Task: estimate the PBEsol, with the gap widened to HSE06's result for alpha-Li3Sb (carriers: electrons).
Answer: electronic permittivity with the gap widened to HSE06's 7.5 and static permittivity with the gap widened to HSE06's 11.9

Q: What does PBEsol, with the gap widened to HSE06's give for ilmenite CdSnO3 in R-3 (carriers: holes)?
A: The electronic permittivity with the gap widened to HSE06's is 4.2 and the static permittivity with the gap widened to HSE06's is 12.2.